First-principles data

| Formula | Space group | System | Method | Remark | Result |
|---|---|---|---|---|---|
| Al2As5Ga6P3 | Pm, monoclinic | neutral As vacancy (VAs) (site 2 of 5), supercell size: 32 atoms | DFT (r2SCAN) | doubtful: the moment doesn't fit the electron count, so bands are partly filled on this k-mesh | net spin moment of the cell 0.555 μB; largest spin moment on one atom 0.112 μB |
| HfN3Y2(10-10) surface | P-3m1, trigonal | slab thickness = 8.6 Å | DFT (r2SCAN) | - | density of states within about 0.2 eV of the Fermi level 0.300 states/eV per atom |
| PtZn4Ag4 | Cm | - | vdW-DF3-opt2 | doubtful: it includes the strain energy of another functional's geometry | energy of mixing from PtZn8 and PtAg8 in the I4/mmm structure -50.59 meV/atom |
| Ca2Cr3O8 | C2/m, monoclinic | - | BEEF-vdW | - | magnetic moment 0.46 μB per atom |
| CaIrTa(100) surface | P4/nmm, tetragonal | slab thickness = 11.1 Å | BEEF-vdW | doubtful: it includes the strain energy of another functional's geometry | surface energy 1.56 J/m² |
| Zr2TiAl | Fm-3m | (110) surface, 4.8 Å film | hybrid DFT (HSE06) | doubtful: it includes the strain energy of another functional's geometry | surface energy 1.78 J/m² |
| Al2NiTa | - | slab cut parallel to the (110) plane, thickness t ≈ 8 Å (ordered-cell indices), Ge substitution at the outermost Al sites | DFT (PBEsol) | - | work function 4.24 eV |
| Zr2Si2TeSe | P4mm | - | PET-OMat-S (machine-learned potential) | - | bulk modulus 53 GPa |
| MoReSe4 | Pmmn, orthorhombic | freestanding sheet, 2L | rVV10 | - | calculated band gap 0.00 eV |
| Nb2S8SnZr | P3m1, trigonal | - | vdW-DF2 | - | density of states within about 0.4 eV of the Fermi level 0.367 states/eV per atom |
| AlCo2Ir(110) surface | P4/mmm, tetragonal | slab thickness = 5.5 Å | DFT (r2SCAN) | - | magnetic moment 1.07 μB per atom |
| AlCaGaZn2(100) surface | Imm2, orthorhombic | slab thickness = 12.2 Å | mBEEF | - | work function 4.08 eV |